Simulation summary

Compound; Case; Method; Remark; Activation barrier from the adsorbed state [eV]; Transition-state energy relative to the separated reactants [eV]
2×1-reconstructed Si(100) with both atoms of each dimer terminated by one Cl apiece; reaction Cl* + SiH3Me → H* + SiH2MeCl (SiH3Me = methylsilane), surface cell area 1.18 nm²; ωB97M-V//r²SCAN+rVV10; r2SCAN+rVV10 missed its lab check on barriers; 1.55; 1.33